DFT results

## Y₃I₂Cl, nanosheet
SCAN results
work function: 4.41 eV

## modderite (CoAs), (0 1 0)-oriented surface, 5.2 Å film
DFT (PBE) results
surface energy: 1.28 J/m2